Within DFT (PBEsol), AuSnSb2 (space group Cmmm) is found to have a cell length a of 5.883 angstrom, a length of lattice vector b of 8.251 angstrom, a cell length c of 4.156 angstrom, a theoretical density of 9.206 g/cm³, a mean NN distance of 2.811 angstrom and a shortest Au–neighbor distance in the first coordination shell of 2.767 angstrom.

Within HSE06 hybrid DFT, Ga3AlAsSb2P (space group Pm) is found to have a maximum phonon frequency at Γ (simulation cell) of 410.7 cm^-1 and an energy relative to the composition-weighted average of Ga3AlAsSb3 and Ga3AlAsP3 in their Pmm2 forms of 19.33 meV/atom.